Calculated properties

With r2SCAN, for one domain at 0 K, we obtain for FeLa₃O₆ (Cmc2₁) an absolute c-axis piezoelectric strain coefficient d33 of 0.8 pC/N.
With r2SCAN, we obtain for the (101) surface of RhScSi₂ (Pnma) a specific surface energy of 1.74 J m-2.
Calculations on the (112) surface of tetragonal CsN3 (I4/mcm) with r2SCAN yield a specific surface energy of 0.15 J m-2.
With r2SCAN+rVV10, we obtain for orthorhombic Cu₂BaSe₂ an E_f of -1.06 eV atom⁻¹.